1. Si (silicon) (Fd-3m, #227), Si recoil, bonded to 4 Si, 144-atom cell at 0 K, kicked along [-1 0.19 0], 47° from pointing at a bonded neighbour, on a line that passes 1.5 Å from the Si atom 4.3 Å ahead, one trajectory after a recoil of 22.6 eV: r2SCAN molecular dynamics (remark: from the last frame, without relaxing) number of vacant Si sites left 1, number of atoms left out of place (interstitial, shifted or on another element's site) 2, number of atoms that took a like atom's site 2, final distance of the struck atom from its site 5.2 Å